DFT results

Task: estimate the r²SCAN+rVV10 on rescaled rev-vdW-DF2 geometries result for Ga substituting for one Si atom at a depth of 4.5 Å in Mo/Si-terminated tetragonal MoSi2(110) (remark: the same calculation in rev-vdW-DF2 missed its lab check on pure metals).
Answer: formation energy of substitutional Ga at the Si site relative to GaH3(g) − 3/2 H2(g) and Si(s) -0.96 eV

Task: estimate the BEEF-vdW on rescaled rev-vdW-DF2 geometries result for substitutional Pd on the Ta site 3.7 Å below the N-terminated ε-TaN(10-11) surface (remark: the same calculation in rev-vdW-DF2 missed its lab check on pure metals; metastable, as a structure with a displaced host atom lies over 1 eV lower).
Answer: substitutional formation energy E_form (Pd supplied by solid palladium, Ta removed to solid tantalum) 4.97 eV

Q: What does r²SCAN+rVV10 on rescaled rev-vdW-DF2 geometries give for substitutional Ni at the Si site 2.6 Å below the Si/Ti-terminated Ti5Si3(0001) surface (remark: the same calculation in rev-vdW-DF2 missed its lab check on pure metals; the slab may have a lower magnetic state)?
A: The substitutional formation energy referenced to ferromagnetic solid Ni and to solid Si is 1.44 eV and the solute segregation energy (zero at the corresponding site 5.1 Å deep, negative where this site is more stable) is -0.33 eV.

Q: What does DFT-r2SCAN give for substitutional Pd on the Ta site in amorphous Cu50Ta50 (averaged over the different sites) (remark: not checked against measurements; a learned potential made the glass; only 2 sites gave a value)?
A: The substitution energy relative to bulk Pd and bulk Ta is -0.35 eV.